{"formula": "Zn5Cd2BeTe8", "sg": "R3m", "xc": "r2SCAN", "electron band mass [m_0]": 0.12}
{"formula": "AuRb2H5", "sg": "I4mm", "xc": "PBEsol+D3", "electron band mass [m_0]": 0.97}
{"formula": "Zn6STe5", "sg": "C222", "xc": "PBEsol", "electron band mass [m_0]": 0.10}
{"formula": "VGaO4", "sg": "Cmcm", "xc": "WC", "electron band mass [m_0]": 2.75}
{"formula": "Zn2HgBeS4", "sg": "R3m", "xc": "LDA", "electron band mass [m_0]": 0.15}
{"formula": "Cd3Al3SbAs2Se3", "sg": "Cm", "xc": "r²SCAN-L", "electron band mass [m_0]": 0.11}
{"formula": "Sn2PbSrO6", "sg": "R3", "xc": "r2SCAN", "electron band mass [m_0]": 0.60}
{"formula": "KHg2AlS4", "sg": "I222", "xc": "r2SCAN", "electron band mass [m_0]": 0.30}
{"formula": "CaCu2Se2", "sg": "P-3m1", "xc": "LDA", "electron band mass [m_0]": 0.11}
{"formula": "PbCd2Se2S2", "sg": "Fmm2", "xc": "LDA", "electron band mass [m_0]": 0.10}
{"formula": "BaSrMgAs2", "sg": "Cmc21", "xc": "PBEsol", "electron band mass [m_0]": 0.32}
{"formula": "BaSbO3", "sg": "R-3", "xc": "vdW-DF2", "electron band mass [m_0]": 0.29}
{"formula": "SrCaAsI", "sg": "R3m", "xc": "HSE06", "electron band mass [m_0]": 0.42}
{"formula": "BaSrLuAsO6", "sg": "F-43m", "xc": "BLYP", "electron band mass [m_0]": 0.36}
{"formula": "Cs2RbKH4", "sg": "Cmmm", "xc": "AM05", "remark": "doubtful", "electron band mass [m_0]": 0.51}
{"formula": "Fr2AsOCl4F", "sg": "I4mm", "xc": "PBEsol", "remark": "doubtful: two programs disagree under PBEsol", "electron band mass [m_0]": 0.82}
{"formula": "Cs2HgPo2", "sg": "C2/m", "xc": "EV93", "electron band mass [m_0]": 0.31}
{"formula": "Al2Zn3S5Se", "sg": "R3", "xc": "PBEsol", "electron band mass [m_0]": 0.21}
{"formula": "AgLuSeTe", "sg": "R-3m", "xc": "HSE06", "electron band mass [m_0]": 0.46}
{"formula": "ZnLaPO", "sg": "R-3m", "xc": "PBEsol", "electron band mass [m_0]": 0.25}
{"formula": "Sr4TeSe3", "sg": "R-3m", "xc": "optPBE-vdW", "electron band mass [m_0]": 0.39}
{"formula": "Nb2Cd2S7", "sg": "C2/m", "xc": "r2SCAN", "electron band mass [m_0]": 0.44}
{"formula": "SnSbO2I", "sg": "I4mm", "xc": "PBEsol", "remark": "doubtful", "electron band mass [m_0]": 0.27}
{"formula": "Ga5P2AsSb2", "sg": "I-4m2", "xc": "r²SCAN+SOC", "electron band mass [m_0]": 0.07}